Computed values

With GGA-PBEsol, we obtain for Nb11Ta (space group Cmmm) a calculated VBM–CBM gap of 0.00 eV.